First-principles data

We ran ωB97X-V on the product complex of the gas-phase ligand exchange Mo(N(CH3)2)4 + BH3 → MoH(N(CH3)2)3 + BH2N(CH3)2 (multiplicity = 1) and found that its N-B distance (additional bond between the two reactants) is 1.58 Å, its N-B Mayer bond order (additional bond between the two reactants) is 0.75 and its total Hirshfeld charge on the first reactant's atoms is 0.38 e.